Calculated properties

chalcopyrite AgGaSe2 in I-42d by the Wannier-Mott model (on r²SCAN's masses and permittivity) (remark: by the Wannier-Mott model) → calculated E_b of the optical-gap exciton 0.02 eV
BaZrTe3 in Pnma by the Wannier-Mott model (on r²SCAN's masses and permittivity) (remark: by the Wannier-Mott model) → calculated E_b of the optical-gap exciton 0.02 eV
pyrite-type zinc diselenide by the Wannier-Mott model (on r²SCAN's masses and permittivity) (remark: by the Wannier-Mott model) → calculated E_b of the optical-gap exciton 0.03 eV
BaCaSn in Pnma by the Wannier-Mott model (on r²SCAN's masses and permittivity) (remark: by the Wannier-Mott model) → calculated E_b of the optical-gap exciton 0.06 eV
sodium niobium nitride (NaNbN2) in No. 166 by the Wannier-Mott model (on r²SCAN's masses and permittivity) (remark: by the Wannier-Mott model) → calculated E_b of the optical-gap exciton 0.05 eV
Tl6Si2O7 in No. 147 by the Wannier-Mott model (on r²SCAN's masses and permittivity) (remark: by the Wannier-Mott model) → calculated E_b of the optical-gap exciton 0.25 eV
cubic perovskite barium zirconate by G0W0 with the Bethe-Salpeter equation (from r²SCAN) → calculated E_b of the optical-gap exciton 0.33 eV
Al2CTe in I-42d by the Wannier-Mott model (on r²SCAN's masses and permittivity) (remark: by the Wannier-Mott model) → calculated E_b of the optical-gap exciton 0.03 eV
wurtz-kesterite ZnLi2GeSe4 by the Wannier-Mott model (on r²SCAN's masses and permittivity) (remark: by the Wannier-Mott model) → calculated E_b of the optical-gap exciton 0.11 eV
ordered Mg0.125Zn0.875Se in No. 5 by the Wannier-Mott model (on r²SCAN's masses and permittivity) (remark: by the Wannier-Mott model) → calculated E_b of the optical-gap exciton 0.04 eV
Al2GeSe in No. 122 by the Wannier-Mott model (on r²SCAN's masses and permittivity) (remark: by the Wannier-Mott model) → calculated E_b of the optical-gap exciton 0.03 eV